DFT results

[LAK on r2SCAN geometries] am-InGaZnO4, O atom (bonded to 1 In and 2 Zn; 3.32 Å from the defect) at an O vacancy (charge +2; the missing O was bonded to 4 Zn; nearest metals Zn at 2.3 Å, Zn at 2.4 Å, Zn at 2.4 Å, Zn at 3.3 Å and Zn at 3.4 Å) (remark: such values missed their lab check; a learned potential made the glass; the sign means little, as η is near 1): ¹⁷O NMR quadrupolar coupling parameter C_Q = 3.78 MHz
[HSE06 on r2SCAN geometries] amorphous Ga-Zn-O with Ga:Zn = 2:1, O atom (bonded to 3 Ga; 3.32 Å from the defect) at interstitial H (charge -1; as a hydroxyl; nearest metals Ga at 2.3 Å, Zn at 2.5 Å, Ga at 2.7 Å, Zn at 2.8 Å and Ga at 2.9 Å) (remark: such values missed their lab check; a learned potential made the glass; metals trap two of the electrons): ¹⁷O NMR quadrupolar coupling parameter C_Q = 5.84 MHz
[LAK on r2SCAN geometries] amorphous Ga-Zn-O with Ga:Zn = 1:5, O atom (bonded to 1 Ga and 2 Zn at 1.82 to 2.04 Å), defect-free quenched configuration #3 (remark: such values missed their lab check; a learned potential made the glass; the sign means little, as η is near 1): ¹⁷O NMR quadrupolar coupling parameter C_Q = 4.46 MHz
[r²SCAN] amorphous Ga-Zn-O with Ga:Zn = 1:1, O atom (bonded to 2 Ga and 1 Zn; 2.92 Å from the defect) at an O vacancy (charge 0; the missing O was bonded to 3 Ga; nearest metals Ga at 1.5 Å, Ga at 1.9 Å, Ga at 2.1 Å, Zn at 3.2 Å and Zn at 3.6 Å) (remark: such values missed their lab check; a learned potential made the glass; includes a lasting rearrangement of the glass): ¹⁷O NMR quadrupolar coupling parameter C_Q = 5.31 MHz, electric field gradient asymmetry parameter = 0.52
[r²SCAN] amorphous indium gallium zinc oxide with an atomic ratio of In:Ga:Zn = 3:1:1, O atom (bonded to 1 In and 2 Ga; 3.93 Å from the defect) at an O vacancy (charge +2; the missing O was bonded to 2 In and 1 Ga; nearest metals Ga at 2.1 Å, In at 2.2 Å, In at 2.3 Å, In at 3.1 Å and Zn at 3.4 Å) (remark: such values missed their lab check; a learned potential made the glass): ¹⁷O NMR quadrupolar coupling parameter C_Q = 4.63 MHz, electric field gradient asymmetry parameter = 0.06
[r2SCAN with semicore states] amorphous In-Ga oxide (In:Ga = 3:1), O atom (bonded to 2 In and 1 Ga at 1.83 to 2.10 Å), defect-free, quenched sample 7 (remark: such values missed their lab check; a learned potential made the glass): ¹⁷O NMR quadrupolar coupling parameter C_Q = 5.04 MHz
[r²SCAN] amorphous In-Ga-Zn oxide (In:Ga:Zn = 1:4:1), O atom (bonded to 3 Ga; 3.89 Å from the defect) at interstitial H (charge +1; as a hydroxyl; nearest metals Ga at 2.4 Å, Ga at 2.4 Å, Ga at 2.8 Å, Zn at 2.9 Å and Ga at 3.0 Å) (remark: such values missed their lab check; a learned potential made the glass): ¹⁷O NMR quadrupolar coupling parameter C_Q = 5.82 MHz, electric field gradient asymmetry parameter = 0.41
[HSE06 on r2SCAN geometries] amorphous indium gallium zinc oxide with an atomic ratio of In:Ga:Zn = 1:3:2, O atom (bonded to 2 Ga and 2 Zn; to 2 Ga and 1 Zn without the defect; 2.80 Å from the defect) at an O vacancy with one H 3.6 Å away (charge -1; as H on metal; the missing O was bonded to 1 Ga and 3 Zn; the metals nearest to the vacant site are Zn at 1.2 Å, Ga at 1.6 Å, Zn at 2.4 Å, Ga at 3.0 Å and Ga at 3.5 Å) (remark: such values missed their lab check; a learned potential made the glass; metals trap two of the electrons, and in HSE06 such forms are almost never as stable as charge +1): ¹⁷O NMR quadrupolar coupling parameter C_Q = -3.08 MHz
[LAK on r2SCAN geometries] amorphous In-Ga-O with In:Ga = 1:5, O atom (bonded to 1 In and 2 Ga; 3.08 Å from the defect) at an O vacancy with two H 4.2 and 7.2 Å away (charge +2; as one H on metal and a hydroxyl; the missing O was bonded to 3 Ga; the metals nearest to the vacant site are Ga at 1.9 Å, Ga at 2.2 Å, Ga at 2.3 Å, Ga at 3.0 Å and Ga at 3.0 Å) (remark: such values missed their lab check; a learned potential made the glass): ¹⁷O NMR quadrupolar coupling parameter C_Q = 6.37 MHz
[HSE06 on r2SCAN geometries] amorphous In-Zn oxide (In:Zn = 2:1), O atom (bonded to 2 In and 2 Zn; 3.72 Å from the defect) at an O vacancy (charge +2; the missing O was bonded to 2 In and 1 Zn; nearest metals Zn at 1.5 Å, In at 2.1 Å, Zn at 2.7 Å, In at 2.9 Å and Zn at 3.1 Å) (remark: such values missed their lab check; a learned potential made the glass): ¹⁷O NMR quadrupolar coupling parameter C_Q = 2.66 MHz
[r²SCAN] amorphous Ga-Zn-O with Ga:Zn = 5:1, O atom (bonded to 2 Ga and 1 Zn; 3.53 Å from the defect) at interstitial H (charge -1; as H on metal; nearest metals Ga at 1.6 Å, Ga at 2.3 Å, Ga at 2.8 Å, Ga at 2.9 Å and Zn at 3.0 Å) (remark: such values missed their lab check; a learned potential made the glass; usually not the lowest form at this charge): ¹⁷O NMR quadrupolar coupling parameter C_Q = 5.62 MHz, electric field gradient asymmetry parameter = 0.37
[HSE06 on r2SCAN geometries] amorphous In-Ga-O with In:Ga = 1:2, O atom (bonded to 1 In and 2 Ga; 3.11 Å from the defect) at interstitial H (charge +1; as a hydroxyl; nearest metals Ga at 2.5 Å, In at 2.9 Å, In at 2.9 Å, Ga at 3.0 Å and Ga at 3.2 Å) (remark: such values missed their lab check; a learned potential made the glass; the structure isn't a minimum in HSE06): ¹⁷O NMR quadrupolar coupling parameter C_Q = 4.13 MHz
[r²SCAN] amorphous indium gallium zinc oxide with an atomic ratio of In:Ga:Zn = 5:1:6, O atom (bonded to 2 In and 2 Zn; 3.13 Å from the defect) at interstitial H (charge +1; as a hydroxyl; nearest metals In at 2.6 Å, In at 2.7 Å, In at 2.7 Å, Zn at 2.9 Å and Ga at 2.9 Å) (remark: such values missed their lab check; a learned potential made the glass; includes a lasting rearrangement of the glass; the sign means little, as η is near 1): ¹⁷O NMR quadrupolar coupling parameter C_Q = -2.43 MHz, electric field gradient asymmetry parameter = 0.94
[LAK on r2SCAN geometries] amorphous indium gallium zinc oxide with an atomic ratio of In:Ga:Zn = 3:2:1, O atom (bonded to 1 In, 1 Ga and 1 Zn at 1.82 to 2.31 Å), defect-free quenched configuration #5 (remark: such values missed their lab check; a learned potential made the glass): ¹⁷O NMR quadrupolar coupling parameter C_Q = 3.82 MHz
[r²SCAN] amorphous indium gallium zinc oxide with an atomic ratio of In:Ga:Zn = 2:1:3, O atom (bonded to 1 In, 1 Ga and 2 Zn; 3.90 Å from the defect) at interstitial H (charge +1; as a hydroxyl; nearest metals Zn at 2.6 Å, Ga at 2.8 Å, In at 2.8 Å, In at 2.8 Å and Ga at 2.9 Å) (remark: such values missed their lab check; a learned potential made the glass; includes a lasting rearrangement of the glass): ¹⁷O NMR quadrupolar coupling parameter C_Q = 1.81 MHz, electric field gradient asymmetry parameter = 0.71
[r²SCAN] amorphous indium gallium zinc oxide with an atomic ratio of In:Ga:Zn = 1:3:6, O atom (bonded to 2 Ga and 1 Zn; 2.48 Å from the defect) at an O vacancy (charge 0; the missing O was bonded to 1 Ga and 3 Zn; nearest metals Ga at 1.4 Å, Zn at 1.7 Å, Zn at 1.8 Å, Zn at 2.5 Å and Zn at 3.5 Å) (remark: such values missed their lab check; a learned potential made the glass): ¹⁷O NMR quadrupolar coupling parameter C_Q = 4.99 MHz, electric field gradient asymmetry parameter = 0.63
[r²SCAN] amorphous In-Zn-O with In:Zn = 5:1, O atom (bonded to 3 In and 1 Zn; 3.41 Å from the defect) at interstitial H (charge -1; as a hydroxyl; nearest metals Zn at 2.5 Å, Zn at 2.6 Å, In at 2.7 Å, In at 2.7 Å and In at 2.8 Å) (remark: such values missed their lab check; a learned potential made the glass; it may ionize in a larger cell; metals trap two of the electrons, and in HSE06 such forms are almost never as stable as charge +1): ¹⁷O NMR quadrupolar coupling parameter C_Q = -1.00 MHz, electric field gradient asymmetry parameter = 0.67
[LAK on r2SCAN geometries] am-In2O3, O atom (bonded to 3 In at 2.05 to 2.15 Å) (the lower in coupling of 2 such), defect-free quenched configuration #7 (remark: such values missed their lab check; a learned potential made the glass): ¹⁷O NMR quadrupolar coupling parameter C_Q = 4.47 MHz
[r²SCAN] amorphous In-Zn-O with In:Zn = 1:2, O atom (bonded to 4 Zn; 2.85 Å from the defect) at an O vacancy with one H 2.5 Å away (charge -1; as H on metal; the missing O was bonded to 1 In and 3 Zn; the metals nearest to the vacant site are In at 1.6 Å, Zn at 1.8 Å, Zn at 1.8 Å, Zn at 2.1 Å and In at 3.4 Å) (remark: such values missed their lab check; a learned potential made the glass; it may ionize in a larger cell; metals trap two of the electrons, and in HSE06 such forms are almost never as stable as charge +1; the sign means little, as η is near 1): ¹⁷O NMR quadrupolar coupling parameter C_Q = 1.18 MHz, electric field gradient asymmetry parameter = 0.94
[LAK on r2SCAN geometries] amorphous indium gallium zinc oxide with an atomic ratio of In:Ga:Zn = 4:2:3, O atom (bonded to 2 In, 1 Ga and 1 Zn; 2.66 Å from the defect) at an O vacancy with one H 3.4 Å away (charge -1; as H on metal; the missing O was bonded to 1 In, 1 Ga and 2 Zn; the metals nearest to the vacant site are In at 1.4 Å, In at 2.1 Å, In at 2.1 Å, Zn at 3.0 Å and Ga at 3.4 Å) (remark: such values missed their lab check; a learned potential made the glass; metals trap two of the electrons, and in HSE06 such forms are almost never as stable as charge +1): ¹⁷O NMR quadrupolar coupling parameter C_Q = 1.99 MHz
[HSE06 on r2SCAN geometries] amorphous In-Ga-Zn oxide (In:Ga:Zn = 2:3:1), O atom (bonded to 2 Ga and 1 Zn; 2.57 Å from the defect) at an O vacancy with one H 3.9 Å away (charge -1; as H on metal; the missing O was bonded to 1 In, 2 Ga and 1 Zn; the metals nearest to the vacant site are Zn at 1.5 Å, Ga at 1.8 Å, Ga at 2.1 Å, Zn at 2.6 Å and In at 3.6 Å) (remark: such values missed their lab check; a learned potential made the glass; metals trap two of the electrons, and in HSE06 such forms are almost never as stable as charge +1; the sign means little, as η is near 1): ¹⁷O NMR quadrupolar coupling parameter C_Q = -3.32 MHz
[HSE06 on r2SCAN geometries] amorphous indium gallium zinc oxide with an atomic ratio of In:Ga:Zn = 4:1:1, O atom (bonded to 3 In; to 4 In without the defect; 3.08 Å from the defect) at an O vacancy holding one H (charge -1; as H on metal; the missing O was bonded to 2 In, 1 Ga and 1 Zn; nearest metals In at 1.7 Å, Ga at 1.8 Å, Zn at 2.3 Å, In at 2.5 Å and Zn at 3.8 Å) (remark: such values missed their lab check; a learned potential made the glass; metals trap two of the electrons, and in HSE06 such forms are almost never as stable as charge +1): ¹⁷O NMR quadrupolar coupling parameter C_Q = 1.92 MHz
[LAK on r2SCAN geometries] amorphous In-Zn-O with In:Zn = 1:5, O atom (bonded to 1 In and 3 Zn; 3.32 Å from the defect) at an O vacancy holding two H (charge +2; as one H on metal and a hydroxyl; the missing O was bonded to 4 Zn; nearest metals Zn at 1.7 Å, Zn at 2.0 Å, Zn at 2.2 Å, Zn at 2.6 Å and In at 3.1 Å) (remark: such values missed their lab check; a learned potential made the glass; includes a lasting rearrangement of the glass): ¹⁷O NMR quadrupolar coupling parameter C_Q = -2.58 MHz
[LAK on r2SCAN geometries] amorphous In-Ga-Zn oxide (In:Ga:Zn = 3:1:2), O atom (bonded to 1 In, 1 Ga and 2 Zn; 3.05 Å from the defect) at interstitial H (charge -1; as H on metal; nearest metals Ga at 1.7 Å, In at 1.9 Å, In at 2.3 Å, Zn at 3.2 Å and Ga at 3.5 Å) (remark: such values missed their lab check; a learned potential made the glass; usually not the lowest form at this charge): ¹⁷O NMR quadrupolar coupling parameter C_Q = -2.10 MHz